DFT results

Compound & Case & Method & Sn partial atomic charge (IAO) [e] & Mean IAO partial charge per coordinated H$_3$SiO$_4$ [e] & Mean IAO fragment charge per hydroxido ligand [e] & Mean IAO fragment charge per aquo ligand [e] & Maximum hydrogen IAO charge [e] \\
\hline
[Sn(H$_3$SiO$_4$)$_2$(OH)$_2$(H$_2$O)$_2$] in water & octahedral, singlet, ligand bound by 2 O, protonated at O ×6; ligand, in any protonation state: silicate & ωB97M-V/SMD//B3LYP-D4 with no outer waters & 1.98 & -0.62 & -0.53 & 0.16 & 0.445 \\